DFT results

At the PET-MAD-S 1.6 (machine-learned potential) level, Hf2NbC2N (space group Imm2) (remark: without LO-TO splitting) shows an ω_max(Γ) of 626 1/cm.
At the PET-OMat-S (machine-learned potential) level, D022 NbAl3 (remark: without LO-TO splitting) shows an ω_max(Γ) of 350 1/cm.
At the PET-OMat-S (machine-learned potential) level, BaAuSn (space group Pmmm) (remark: without LO-TO splitting) shows an ω_max(Γ) of 151 1/cm.
According to PET-OMat-S (machine-learned potential), Nb5Mn (space group Cmmm) (remark: without LO-TO splitting) has an ω_max(Γ) of 246 1/cm.
At the HSE06+D3(BJ) level, C10H16N4O4 (space group P21/c) (remark: without LO-TO splitting) shows an ω_max(Γ) of 3270 1/cm.
At the EAM (force field) level, Co6AgCu (space group C2/m) (remark: without LO-TO splitting) shows an ω_max(Γ) of 282 1/cm.
At the SevenNet-l3i5 (machine-learned potential) level, ZnGeH6 (space group R-3) (remark: without LO-TO splitting) shows an ω_max(Γ) of 1561 1/cm.
At the HSE06+D3(BJ) level, triclinic tetrathiafulvalene (C6H4S4) (under 4 GPa) (remark: without LO-TO splitting) shows an ω_max(Γ) of 3295 1/cm.
At the GGA-PBEsol level, UNiCu4 (space group F-43m) (remark: without LO-TO splitting) shows an ω_max(Γ) of 356 1/cm.
At the MACE-MPA-0 (machine-learned potential) level, LiZn2GaO4 (space group I-42m) (remark: without LO-TO splitting) shows an ω_max(Γ) of 598 1/cm.
At the GGA-PBEsol level, Hf2PtGe (space group P21/m) (remark: without LO-TO splitting) shows an ω_max(Γ) of 218 1/cm.
According to GGA-PBEsol, MnFe2Co4Pd2 (space group P3m1) (remark: without LO-TO splitting) has an ω_max(Γ) of 280 1/cm.
At the SevenNet-l3i5 (machine-learned potential) level, ZnSc2O (space group R-3m) (remark: doubtful: it relaxed to a cell whose proportions differ from the given one's by over 8%; without LO-TO splitting) shows an ω_max(Γ) of 503 1/cm.
According to SevenNet-0 (machine-learned potential), Ga2AlBN4 (space group P-6m2) (remark: doubtful: it relaxed to a cell whose proportions differ from the given one's by over 8%; without LO-TO splitting) has an ω_max(Γ) of 927 1/cm.
At the GGA-PBEsol level, Lu4InGaN2 (space group P-6m2) (remark: without LO-TO splitting) shows an ω_max(Γ) of 412 1/cm.
At the SevenNet-0 (machine-learned potential) level, Mn5Rh (space group Amm2) (remark: without LO-TO splitting) shows an ω_max(Γ) of 321 1/cm.
At the GGA-PBEsol level, IrRhZnGa (space group F-43m) (remark: without LO-TO splitting) shows an ω_max(Γ) of 224 1/cm.
At the GGA-PBEsol level, SrInAlS4 (space group P4/nbm) (remark: without LO-TO splitting) shows an ω_max(Γ) of 452 1/cm.
According to GGA-PBEsol, PtRh3Al4 (space group Im-3m) (remark: without LO-TO splitting) has an ω_max(Γ) of 328 1/cm.
According to MACE-MPA-0 (machine-learned potential), InGa6P5As2 (space group R3m) (remark: without LO-TO splitting) has an ω_max(Γ) of 354 1/cm.
At the PET-MAD-S 1.6 (machine-learned potential) level, Tl2Te5 (space group C2/m) (remark: without LO-TO splitting) shows an ω_max(Γ) of 144 1/cm.
At the MACE-MPA-0 (machine-learned potential) level, Nb3Co4Al (space group P4/mmm) (remark: without LO-TO splitting) shows an ω_max(Γ) of 370 1/cm.
At the MACE-MPA-0 (machine-learned potential) level, KFeAlH6 (space group P312) (remark: without LO-TO splitting) shows an ω_max(Γ) of 1777 1/cm.
At the GGA-PBEsol level, HfTaF6 (space group Fm-3m) (remark: doubtful: a missing or small moment may come from starting with too little spin, or none; without LO-TO splitting) shows an ω_max(Γ) of 554 1/cm.
At the SevenNet-l3i5 (machine-learned potential) level, Co4PtNi4 (space group I4/mmm) (remark: without LO-TO splitting) shows an ω_max(Γ) of 331 1/cm.
According to GGA-PBEsol, Zr4Nb5 (space group P-3m1) (remark: without LO-TO splitting) has an ω_max(Γ) of 206 1/cm.
According to GGA-PBEsol, Be2Zn2STe3 (space group R3m) (remark: without LO-TO splitting) has an ω_max(Γ) of 577 1/cm.
According to HSE06 hybrid DFT, LaYSbBi (space group R3m) (remark: without LO-TO splitting) has an ω_max(Γ) of 166 1/cm.
At the PET-OMat-S (machine-learned potential) level, LaAu4Cd3 (space group P4/mmm) (remark: without LO-TO splitting) shows an ω_max(Γ) of 180 1/cm.
At the MACE-MPA-0 (machine-learned potential) level, β-BaCu2S2 (shear strain of +3.6% between the [001] and [100] directions) (remark: without LO-TO splitting) shows an ω_max(Γ) of 257 1/cm.
According to BLYP, CsKZn2Bi2 (space group P-3m1) (remark: without LO-TO splitting) has an ω_max(Γ) of 143 1/cm.
At the MACE-MPA-0 (machine-learned potential) level, Cu4Se3 (space group I41/amd) (remark: without LO-TO splitting) shows an ω_max(Γ) of 295 1/cm.